Calculated properties

The band of the symmetric Ru-O stretch of O bonded to three Ru and Ti (the lower in wavenumber of 2 such; one mode per cell) at the reacting site after the step TiCl4 → TiCl3* + Cl* on (2×2)-O/Ru(0001), 0.25 ML in hcp hollow sites (1.0 nm² supercell) was studied in rev-vdW-DF2 (remark: the product may have lower forms), where its mean bond distance of the stretching bonds equals 2.194 angstrom.
Within r²SCAN+rVV10, the etch step (*O)3Si(OCH3) + HF(g) → (*O)3SiF + CH3OH(g) (HF replacing OCH3) on α-cristobalite SiO2(101) with 4.9 OCH3 per nm² (1.63 nm² supercell) is found to have a pre-reaction highest occupied energy level of the slab with respect to vacuum of -6.72 eV, a slab conduction band minimum (CBM) including surface states, relative to vacuum, before reaction of -0.48 eV and a difference in outward supercell dipole between the transition state and the starting surface (TS minus surface) of 0.12 e Å.
A Zn atom (bonded to 4 O; 2.58 Å from the defect) at interstitial H (charge -1; as a hydroxyl; nearest metals In at 2.6 Å, Zn at 2.6 Å, In at 2.6 Å, In at 2.9 Å and Zn at 2.9 Å) in amorphous In-Zn mixed oxide with a molar In-to-Zn ratio of 1:1 was studied in r2SCAN meta-GGA (remark: such values missed their lab check; a learned potential made the glass; metals trap two of the electrons, and in HSE06 such forms are almost never as stable as charge +1; includes a lasting rearrangement of the glass), where its C_Q (e²qQ/h) of ⁶⁷Zn equals -23.2 MHz and its η (EFG) equals 0.46.
Within rev-vdW-DF2, an ordered monolayer of the silanetriol C6H7F9O3Si (O-H* + R-Si(OH)3 → O-Si(OH)2R* + H2O, R = 1H,1H,2H,2H-perfluorohexyl) on hydroxyl-covered (0001) plane of α-phase Al2O3 with 15.3 × 10¹⁴ bridging OH groups per cm² (3.41 × 10¹⁴ molecules/cm², 2 per cell) (remark: not checked against measurements; the silanes aren't cross-linked) is found to have an energy change per molecule on reaction of the gas with the uncoated surface (negative if energy is released) of -0.80 eV and an energy change per unit area on reaction of the gas with the uncoated surface (negative if energy is released) of -2.7 eV/nm².
the Si–O bond-breaking reaction of HF with the aluminum silicate cluster Si(OH)3-OAl(OH)2(H2O) in water (explicit solvation by 3 further H2O, 1 mol dm⁻³ etchant, by an associative mechanism) was studied in ωB97M-V/C-PCM//B3LYP-D4 (remark: this method missed its lab check; the metal has fewer neighbors than in many solids, so may react far more easily than its film; the metal may hold too few waters; forms with a further bridge, which can be much lower, were left out), where its ΔG‡(25 °C, largest rise from reactants or any earlier minimum) equals 52.6 kJ/mol and its log10(k_Eyring/s⁻¹) per bond at 25 °C with 1 mol/L etchant equals 3.6.
Within r²SCAN on PBEsol geometries, randomly placed F atoms on Ir sites in Ir (Fm-3m) (2.9 per 100 lattice sites) (remark: many defects may have changed form on relaxing; not fully relaxed) is found to have a density of states at the Fermi level of 0.86 states/(eV atom).
A Zn atom (bonded to 5 O; 3.84 Å from the defect) at an O vacancy holding one H (charge +1; as H on metal; the missing O was bonded to 1 In, 1 Ga and 1 Zn; nearest metals Ga at 1.9 Å, Zn at 2.2 Å, Zn at 2.7 Å, In at 3.0 Å and Ga at 3.7 Å) in amorphous phase of In-Ga-Zn-O with 2:1:2 cation stoichiometry was studied in LAK on r²SCAN geometries (remark: such values missed their lab check; a learned potential made the glass; the sign means little, as η is near 1), where its C_Q (e²qQ/h) of ⁶⁷Zn equals -13.1 MHz.
a freestanding Hf0.5Zr0.5O2 membrane with (100) faces and 6 cation layers, derived from the centrosymmetric Pbcn polymorph (orientation given in the axes of a 4.9 × 5.7 × 5.2 Å cell, Hf planes alternating with Zr planes, 1 HF per surface, in-plane cell area 30 Å²) was studied in HSE06 on r²SCAN+rVV10 geometries (remark: not checked against measurements), where its surface energy per unit area (mean of both faces, relative to the crystal and free HF at 0 K) equals 0.58 J/m^2, its energy measured from the monoclinic (P21/c) bulk and a reservoir of free HF at 0 K equals 263.1 meV per cation and its energy of the parent bulk crystal relative to the bulk monoclinic (P21/c) phase equals 84.1 meV per cation.
Within r2SCAN meta-GGA, HfO2 (Pca21) (polar orthorhombic structure, axes b < c < a, in shear on (110) along [001], other stresses relaxed) is found to have a ΔV/V_0 at shear strain γ = 9.2% of 1.2 %.
A gain peak (mostly the O-H stretch of hydrogen-bonded OH bonded to Si; the 2nd highest in wavenumber of 3 such) in the infrared difference spectrum (after less before, reacting groups only, field normal to the surface, 20 cm-1 line width) of the step O-H* + HfCl4 → O-HfCl3* + HCl on 4H-SiC(0001) surface with each topmost Si atom terminated by one OH group (1.0 nm² supercell) was studied in r²SCAN+rVV10 (remark: an idealized termination; the product may have lower forms), where its harm. freq. equals 3524 cm-1.
a HfO2(100) thin-film capacitor (tetragonal P42/nmc phase, Ru(0001) electrodes, short-circuited) (8 cation planes thick, clamped to the polar phase's lattice, pseudocubic indices, fourfold axis in the plane along the polar phase's long axis, hcp Ru strained to fit the film, abrupt single-domain model, at the wider of its two interfaces) was studied in r²SCAN+rVV10 (remark: not checked against measurements; the electrode is strained by up to 6.4%; the film's middle turned polar; the film reconstructed here), where its O(film)–Ru(electrode) contacts per unit interface area equals 15.3 per nm², its length of the shortest contact between oxygen in the film and ruthenium in the electrode equals 2.04 angstrom, its ⟨d⟩ of O(film)–Ru(electrode) contacts equals 2.15 angstrom, its Hf(film)–Ru(electrode) contacts per unit interface area equals 25.5 per nm², its length of the shortest contact between hafnium in the film and ruthenium in the electrode equals 2.90 angstrom and its ⟨d⟩ of Hf(film)–Ru(electrode) contacts equals 3.39 angstrom.
anion-doped polar o-ZrO2 with 3.12% of the anion sites occupied by C and 3.12% of the O sites vacant as charge compensation (Zr32C2O60 supercell, cell shape and volume relaxed to zero stress) was studied in r²SCAN+rVV10, where its mean Zr charge state from Bader partitioning, positive for electron loss equals 2.65 e, its mean O charge state from Bader partitioning, positive for electron loss equals -1.35 e and its mean C charge state from Bader partitioning, positive for electron loss equals -1.92 e.
Within HISS, interstitial H near the interface of amorphous HfO2 on monolayer WSe2 (0.3 Å into the monolayer WSe2 from interface 2, bonded to 1 O at charge +1, bonded to 1 Se at charge -1) (remark: one site in one model; one charge is only metastable; includes a wider rearrangement of the stack; the defect moves or rebonds away from this site; its depth differs with its charge; the same calculation in HSE06 missed its lab check) is found to have a CTL (+1/-1) referenced to the VBM of single-layer WSe2 of 2.54 eV.
Within r2SCAN meta-GGA, the 12 O atoms (those within 4 Å of the defect) at an O vacancy (charge +2; the missing O was bonded to 4 In; nearest metals In at 2.4 Å, In at 2.4 Å, In at 2.5 Å, In at 2.6 Å and Zn at 3.7 Å) in amorphous In-Zn mixed oxide with a molar In-to-Zn ratio of 5:1 (remark: not checked against measurements; a learned potential made the glass; without the cell's charged background, about 0.2 eV higher per unit of positive charge) is found to have a mean initial-state ΔE_B(O 1s) relative to the same atoms with no defect of 0.33 eV.
gaseous PH2(OSiMe3) (name: (trimethylsiloxy)phosphine) was studied in binary-encounter-Bethe (BEB) theory on G0W0 levels//ωB97X-D3(BJ) (remark: not checked against measurements), where its incident electron energy at maximum ionization cross section equals 71 eV.
the reaction NH3* + I* → NH2* + HI* on Si/Ti-terminated Ti5Si3(0001) was studied in harmonic transition-state theory on rev-vdW-DF2 (remark: this method missed its lab check on barriers; the program warned about an electronic state; the saddle has no imaginary mode on a rigid slab; the barrier may be too low, as DFT didn't follow the whole path; a much lower path may exist), where its log10 of the forward rate constant in s⁻¹ at 200 °C, per site at unit coverages equals -11.8, its log10 of the forward rate constant in s⁻¹ at 300 °C, per site at unit coverages equals -7.6, its log10 of the forward rate constant in s⁻¹ at 400 °C, per site at unit coverages equals -4.6 and its log10 of the reverse rate constant in s⁻¹ at 300 °C, per site at unit coverages equals 6.2.
An O atom (of a hydroxyl; neighbours Zn at 2.00 Å (which has 4 O), In at 2.24 Å (5 O), In at 2.52 Å (5 O); H at 0.992 Å; 0.99 Å from the defect) at an O vacancy holding two H (charge +2; as one H on metal and a hydroxyl; the missing O was bonded to 3 In and 1 Zn; nearest metals In at 2.1 Å, In at 2.2 Å, Zn at 2.7 Å, In at 2.7 Å and Zn at 2.9 Å) in amorphous phase of In-Ga-Zn-O with 3:1:1 cation stoichiometry was studied in r2SCAN meta-GGA (remark: not checked against measurements; a learned potential made the glass; without the cell's charged background, about 0.2 eV higher per unit of positive charge; with the core hole its sign may differ), where its initial-state O 1s core-level shift (CLS) from the mean O binding energy in the defect-free film equals 0.81 eV and its initial-state contribution to the O 1s binding energy shift, referenced to the same atom with no defect present equals 0.95 eV.
a Si DB backed by three C atoms near the 4H-SiC(0001)/Al2O3 interface (0.8 Å into the 4H-SiC from interface 1, the Si face, (0001), of 4H-SiC against Al2O3, total charge 0, reaction: Si• + NH3 → Si-NH2 + H) was studied in RPBE (remark: one path at one site in one model; an end point may not be fully relaxed; more than one step, with one saddle converged; the path dips below its start; not checked against measurements), where its energy barrier from the initial state to the transition state equals 0.36 eV.
Within ωB97M-V/SMD//B3LYP-D4, aqueous Si-N scission of Si(NH2)(OH)2-NH2 (SiN cluster model) by 2 HF (associative route in 1 M pre-associated etchant with 3 extra explicit solvent waters) (remark: this method missed its lab check; ωB97M-V's Si-N barriers are far below those from measured etch rates) is found to have a gas-phase electronic contribution to the activation free energy at 25 °C of 16.9 kJ/mol, a ΔΔG‡_solv (continuum model, 25 °C) of 35.1 kJ/mol, a ZPE correction to the activation free energy at 25 °C of -9.7 kJ/mol, a ΔH_therm contribution to ΔG‡(25 °C) of 2.2 kJ/mol and an activation entropy term −TΔS‡ at 25 °C of -4.6 kJ/mol.
Within r2SCAN meta-GGA, an O atom (bonded to 1 Ga and 2 Zn; to 2 Ga and 1 Zn without the defect; 3.07 Å from the defect) at an O vacancy (charge 0; the missing O was bonded to 2 Ga and 1 Zn; nearest metals Ga at 1.5 Å, Ga at 1.7 Å, Ga at 3.5 Å, Ga at 3.6 Å and Zn at 3.6 Å) in amorphous Ga-Zn mixed oxide with a molar Ga-to-Zn ratio of 1:1 (remark: such values missed their lab check; a learned potential made the glass; includes a lasting rearrangement of the glass) is found to have a NQCC C_Q for ¹⁷O of -3.54 MHz and a η (EFG) of 0.69.
Within r2SCAN meta-GGA, an isolated [110] wire in vacuum, 2 nm in diameter, of molybdenum disilicide (I4/mmm) (106 atoms per unit cell, composition Mo36Si70) (remark: magnetic here, unlike the bulk, perhaps spuriously; functionals differ widely on its moments; its moments gain little, and may vanish with more k-points) is found to have a density of states at the Fermi level of 0.241 states/(eV atom).
Within r²SCAN+rVV10, the reaction Si3H8(g) → Si3H7* + H* (dissociative adsorption) at facing atoms of two dimer rows (bare Si and bare Si) on clean Si(001)-2×1 (2.36 nm² cell) is found to have a zero-point vibrational energy (ZPVE) correction to the adsorption energy of the reactant before it reacts of 0.02 eV and a change in zero-point energy from the separated reactants to the product of 0.03 eV.
the reaction Ni(iPr-amd)2(g) + 2 SiH4(g) → NiSi2(s) + 2 CH3CH(CH3)NCHCH3(g) + 2 CH3CN(g) + C2H2(g) + 6 H2(g) (iPr-amd: N,N'-diisopropylacetamidinate) was studied in RPBE//rev-vdW-DF2 (remark: this method missed its lab check, putting depositions too far uphill), where its electronic energy change of the reaction, ΔE equals 2.49 eV, its reaction Gibbs energy at 200 °C with all gaseous species at partial pressures of 1 bar equals -4.01 eV, its reaction Gibbs energy at 300 °C with all gaseous species at partial pressures of 1 bar equals -5.17 eV and its reaction Gibbs energy at 400 °C with all gaseous species at partial pressures of 1 bar equals -6.33 eV.
Within r²SCAN on HSE06 geometries, C on Si's site next to Ti on Si's site in beta-Si3N4 (P63/m) (charge -3, spin 1/2, about C1 symmetry, nucleus: Si with 4 N at 1.67 to 1.76 Å, 3.32 Å from the atom with the most spin) (remark: the isotropic part lacks core polarization) is found to have a ²⁹Si Fermi contact term of -28.4 MHz and a ²⁹Si anisotropic HFCC A_aniso (A∥ = A_iso + 2A_aniso) of -1.49 MHz.
Within RPBE//r²SCAN+rVV10, the reaction Y* + F* + Sn(acac)2(g) → Y(acac)* + SnF(acac)(g) at the added Y atom (originally bonded to 6 F) on YF3(010) with one added YF3 unit (1.66 nm² cell) (remark: not checked against measurements) is found to have a reaction energy of the ligand's uptake of -0.53 eV.
Within PBEsol ΔSCF on r²SCAN+rVV10 geometries, a C atom (in C4H13N2Si; bonded to 3 H and N; one of 4 alike) of the adsorbed product of the step SiH(NMe2)3 → SiH(NMe2)2* + NMe2* on pristine p(2×2)-reconstructed Ge(100) with buckled dimers (surface concentration Γ = 0.78 nm⁻²) (remark: not checked against measurements; the product may have lower forms) is found to have a C 1s BE shift relative to C coordinated to 3 H and one N in tris(dimethylamino)silane (TDMAS) vapor of -0.44 eV.
Within r²SCAN+rVV10, wurtzite GaN alloyed with Ca and Zr at 16.7% and 16.7% of the cation sites, respectively ((0001) film, biaxial strain ε = +2%, one quasi-random cation arrangement in a Ga32Ca8Zr8N48 cell) is found to have a mean Born effective charge of N, ⊥ c of -2.84 e and an average Born effective charge of N along the c axis of -2.97 e.
gaseous RuH2(PF3)4 (name: dihydridotetrakis(trifluorophosphine)ruthenium) was studied in binary-encounter-Bethe (BEB) theory on G0W0 levels//ωB97X-D3(BJ) (remark: not checked against measurements), where its total electron ionization cross section at 12 eV equals 0.471 Å², its total electron ionization cross section at 15 eV equals 1.90 Å², its total electron ionization cross section at 20 eV equals 5.74 Å², its total electron ionization cross section at 30 eV equals 14.7 Å², its total electron ionization cross section at 50 eV equals 24.1 Å² and its total electron ionization cross section at 70 eV equals 27.8 Å².
Within ωB97M-V/SMD//B3LYP-D4, the aqueous oxidation of the Si-Si bond of SiH2(SiH3)-SiH3 (a cluster model of silicon) by HO2⁻ (4 further explicit waters, etchant at 1 mol/L, an alternative to the lowest path found, multistep oxidation) (remark: this method missed its lab check) is found to have a ΔG‡(25 °C, largest rise from reactants or any earlier minimum) of 63.0 kJ/mol.
Within r2SCAN meta-GGA, vacancy-assisted Sb migration in iridium dioxide (P42/mnm) (substituting for Ir, as a complex with a vacant Ir site) (remark: not checked against measurements; a structure wasn't relaxed in its final electronic state) is found to have a vacancy–solute binding energy, positive for attraction of 0.32 eV.
An As–As defect pair (AsGe–AsGe) in argutite (germania) (charge +1, spin 1/2, about C2v symmetry, nucleus: O with 3 Ge at 1.87 to 1.90 Å, 4.34 Å from the atom with the most spin, mean of 2 alike) was studied in HSE06 hybrid DFT (remark: this charge is never the stable one), where its p-orbital spin population in the atom's PAW sphere equals 0.006 electrons.
the N adatom on the mixed Al/Ru-terminated RuAl(110) surface (1.3 N atoms per nm², energetically preferred site) was studied in BEEF-vdW on rescaled rev-vdW-DF2 geometries (remark: the same calculation in rev-vdW-DF2 missed its lab check on pure metals), where its nitrogen adsorption energy ΔE_ads referenced to NH3(g) − 3/2 H2(g) (negative values are exothermic) equals 0.13 eV.